Calculated properties

MnCoNiPb [F-43m, No. 216] | PBE | frequency of the lowest Γ-point optical mode (negative values denote imaginary frequencies) 157.2 1/cm